First-principles data

Compound; Symmetry; Case; Theory; Remark; Result; experiment
gas-phase dissociation Me-amd → CH3NC(CH3)NCH2 + H; -; parent molecule: the neutral radical of the N,N'-dimethylacetamidinato ligand; CCSD(T)//ωB97X-D3(BJ); not checked against measurements; D_0 1.67 eV; -
hexagonal BN; -; B_N-H_i complex, at the measured lattice, charge -1, Cs symmetry, atom: the defect's B, with 1 H and 3 B as neighbours; DFT (r2SCAN); -; "single-atom spring constant k_max along the stiffest direction with all other atoms clamped 48.8 eV/Å²; second-largest eigenvalue of the single-atom Hessian (all other atoms frozen) 47.7 eV/Å²; on-site force constant along the softest direction (all other atoms fixed) 15.0 eV/Å²"; -
elementary step C2H5* + * → CH3* + CH2* on Al-terminated RuAl(100); -; -; r²SCAN+rVV10//rev-vdW-DF2; not checked against measurements; ΔE of reaction with adsorbates at infinite separation 0.60 eV; -
(101) surface of α-cristobalite SiO2 with a single-silanol density of 4.9 nm⁻²; -; "etch step (*O)2TiF2 + HF(g) + H2O(g) → (*O)TiF3 + *OH + H2O(g) (HF breaking the Ti-O back bond, with H2O as the proton's relay; once the site has reacted with 1 HF; Ti in place of the reacting Si atom; the site also has a dative bond to *OH), 1.63 nm² cell"; r²SCAN+rVV10; this method missed its lab check on barriers; "Ea (from the adsorbed state) 0.66 eV; TS energy relative to isolated reactants -0.83 eV; reverse activation energy relative to the adsorbed products 0.15 eV; effective barrier (largest energy rise from an earlier to a later state along the pathway, including desorption) 1.00 eV"; -
B3 AlSb; -; antimony vacancies, charge +3, no free-carrier scattering, 1e20 defects/cm³; r²SCAN + T-matrix and Boltzmann transport; "this method missed its lab check on dopants that give free carriers; the defect's scattering is probably a little low; a lower structure may have been missed; this charge state may not be the stable one"; "avg. phonon-defect relaxation rate 1/τ_def (f = 0.5 THz) 0.70 ns⁻¹; avg. phonon-defect relaxation rate 1/τ_def (f = 1 THz) 14 ns⁻¹; avg. phonon-defect relaxation rate 1/τ_def (f = 1.5 THz) 140 ns⁻¹; avg. phonon-defect relaxation rate 1/τ_def (f = 2 THz) 130 ns⁻¹; avg. phonon-defect relaxation rate 1/τ_def (f = 3 THz) 110 ns⁻¹"; -
SiClF3(ads) → SiClF2(ads) + F(ads) on Ni-terminated δ-Ni2Si(100) (axes b < a < c); -; -; RPBE//rev-vdW-DF2; not checked against measurements; ΔE of reaction with adsorbates at infinite separation -0.27 eV; -
(0001) surface of AlN with three fluorine atoms for every four outermost aluminum atoms; -; intact adsorbed HfCl4, coverage 1.00 per nm²; r²SCAN on r²SCAN+rVV10 geometries; "the slab has an unscreened polarization field; a bond of the surface opens"; change in the vacuum energy level from the adsorbate-free to the adsorbate-covered surface 0.69 eV; -
decomposition step of surface-bound cyclic C(CH2CH3)CH2CH2CH2CH to cyclic C(CH2CH3)CH2CH2CHCH plus adsorbed H on Ni/Si-terminated NiSi(111); -; -; rev-vdW-DF2; not checked against measurements; ΔE of reaction with adsorbates at infinite separation -0.64 eV; -
a parallel bilayer of WS2 sliding from AbA BcB to AbA CaC stacking; -; under a vertical pressure of 1 GPa, sites lettered from the bottom, anions in capitals; rev-vdW-DF2; "not checked against measurements; sensitive to the choice of valence shells"; "shear DW energy (FK model) 1.167 eV/nm; Frenkel-Kontorova tensile soliton energy 1.853 eV/nm; tensile soliton width (Frenkel-Kontorova model) 5.66 nm"; -
Mg/Ta co-substituted wurtzite AlN with cation-site fractions of 25% Mg and 12.5% Ta; -; stress-free, one quasi-random Al30Mg12Ta6N48 cell, lowest unconstrained path found for polarization reversal in 48 formula units; HSE06 on r²SCAN+rVV10 geometries; not checked against measurements; ferroelectric switching energy barrier 60.4 meV per formula unit; -
a-In–Ga–Zn–O with cation ratio In:Ga:Zn = 2:1:1; -; "In atom (bonded to 4 O; 3.84 Å from the defect) at an O vacancy (charge 0; the missing O was bonded to 3 In; nearest metals In at 1.7 Å, In at 1.9 Å, In at 2.3 Å, In at 3.1 Å and Ga at 3.3 Å)"; DFT (r2SCAN); "not checked against measurements; a learned potential made the glass; with the core hole its sign may differ"; "In 1s binding energy shift without final-state effects, relative to the In average in the defect-free film 0.35 eV; In 1s BE shift (initial state only, same atom, defective minus pristine) 0.17 eV"; -
YRh5; P6/mmm; -; DFT (PBEsol); the lattice has imaginary phonons at 295 K in one or more functionals; "unit cell dimension a 5.152 angstrom; unit cell dimension c 4.2666 angstrom"; a = 5.141, c = 4.294 Å
polar orthorhombic (Pca21) Hf0.5Zr0.5O2 with Y on 6.25% of the cation sites and compensating vacancies on 1.56% of the O sites; -; (001) film at +2% biaxial strain, one quasi-random Hf15Zr15Y2O63 cell; DFT (LDA); not checked against measurements; "⟨ε^S⟩, static relative permittivity 24.7; static dielectric constant normal to the film at fixed strain 25.3; mean optical dielectric constant 5.24; static dielectric constant for E ∥ a (long axis), clamped cell 21.4; ε22^S (static) 27.4; εc at fixed strain (static, polar axis) 25.3"; -
gas-phase unimolecular decomposition of the SnCl(NH2)2 cation to Sn(NH2)2 + Cl⁺; -; -; ωB97M-V//ωB97X-D3(BJ); not checked against measurements; dissociation energy at 0 K 7.78 eV; -
single Al_Si defect in the first atomic layer of TiSi(210) (Si/Ti termination); -; axes b < c < a; rev-vdW-DF2; this method missed its lab check on pure metals; "substitution energy of Al for Si relative to bulk Al and bulk Si 1.03 eV; energy of the impurity at this site relative to the same kind of site 5.0 Å deep (negative means more stable here) 0.10 eV"; -
the gas-phase reaction HfCp2Cl2 + HF → HfCpFCl2 + CpH; -; -; CCSD(T)//PBE0-D3(BJ); "not checked against measurements; the barrier from the reactants' complex may be much higher"; enthalpy of activation at 298 K (one step, relative to separated reactants) 93.0 kJ mol⁻¹; -
neutral Ge atom interacting with a neutral Ag atom in vacuum; -; lowest electronic state found, spin-unrestricted; scalar-relativistic r²SCAN; -; Nα − Nβ at R = 2.2 Å 1; -
an O vacancy holding one H in amorphous In-Ga oxide (In:Ga = 1:1); -; charge -1, with H bonded to Ga at 1.61 Å, In at 2.14 Å, and 2.39 Å from the nearest O; DFT (r2SCAN); "a learned potential made the glass; this method's wavenumbers just missed their lab check"; "largest harmonic wavenumber of the hydrogen vibrations 1693 1/cm; Bader atomic charge of H -0.46 e"; -
(11-22)[1-100] STGB in hcp Ti; -; -; DFT (r2SCAN); "not checked against measurements; r2SCAN puts another bulk phase lower; may depend on the cell's size; the boundary is a wide layer"; reversible work of separation into plain, relaxed crystal faces 4.14 J/m²; -
electron-induced heterolytic cleavage IrCl2Br → IrCl2⁺ + Br⁻ in the gas phase; -; -; B2GP-PLYP-D3(BJ)//ωB97X-D3(BJ); not checked against measurements; thermodynamic threshold energy at 0 K 8.76 eV; -
β-Si3N4(0001) with 6.0 NH2 and 6.0 NH per nm²; -; "band of the skeletal bend at N bonded to two C and Si (mixed with the skeletal bend at Si bonded to C and three N; one mode per cell) at the reacting site after the step N-H* + SiMe2(NMe2)2 → N-SiMe(NMe2)2* + CH4, 1.5 nm² cell"; rev-vdW-DF2; "not checked against measurements; the product may have lower forms"; surface-normal component of the infrared intensity per cell 2.5 km/mol; -
Sn in place of one Si atom in the top plane of the Ru/Si-terminated CsCl-type RuSi(110) surface; -; -; rev-vdW-DF2; -; "perpendicular height of tin measured from the outermost atoms of the clean surface 0.76 angstrom; off-site relaxation distance of tin 0.76 angstrom; distance between Sn and the closest Ru atom 2.75 angstrom; distance between Sn and the closest Si atom 3.00 angstrom; Bader net atomic charge Q(Sn) 0.41 e; largest atomic displacement in the host lattice 0.08 angstrom"; -
Cu; Fm-3m; Pt substituting for Cu at the unstable stacking fault for 1/6[11-2] slip on (111); RPBE on r²SCAN geometries; not checked against measurements; E_seg at the site nearest the fault plane, negative for binding -0.012 eV; -
4H-SiC; -; Pt_i, net spin 0 μB at charge +2 and 1 μB at charge +1; DFT (r2SCAN); such energies were too low in their lab check; "vertical emission energy for radiative electron capture at charge state +2 1.84 eV; E_abs for hole photoemission to the valence band from q = +2 (vertical) 0.76 eV"; -